formula	space group	system	theory	remark	result
Mo₈Ta	I4/mmm, No. 139	[001], [100] shear strain component = +1.5%	EAM (force field)	without LO-TO splitting	highest phonon wavenumber at q = 0 (without LO–TO splitting) 252 cm^-1
ordered Mg₀.₂₅Cd₀.₂₅Zn₀.₅S	P4̄2m, No. 111	-2% biaxial strain parallel to (001)	PET-OMAD-S (machine-learned potential)	-	V/N 21.0 Å³/atom